Computed values

Q: What does ωB97M-V/C-PCM//B3LYP-D4 with no outer waters give for the reaction [Ni(H₂O)₆]²⁺ + C₆H₄NO₂⁻ ⇌ [Ni(C₆H₄NO₂)(H₂O)₄]⁺ + 2 H₂O in aqueous solution (ligand, in any protonation state: picolinate) (remark: the same calculation in ωB97M-V/SMD missed its lab check)?
A: The log10 of the stability constant at 25 °C is 18.1.

Q: What does LC-ωPBE-D3(BJ)/SMD//B3LYP-D4 with no outer waters give for the reaction [Al(C₅H₇O₂)(H₂O)₄]²⁺ + C₅H₇O₂⁻ ⇌ [Al(C₅H₇O₂)₂(H₂O)₂]⁺ + 2 H₂O in aqueous solution (ligand, in any protonation state: acetylacetonate) (remark: the same calculation in ωB97M-V/SMD missed its lab check; the method's mean absolute error on like measurements is 8.8 log units)?
A: The log10 of the stability constant at 25 °C is 21.4.